First-principles data

Within r2SCAN meta-GGA, cubic perovskite KMnCl₃ (-2% equibiaxial strain in (111)) (remark: doubtful) is found to have a conduction-band effective mass of 5.77 m0.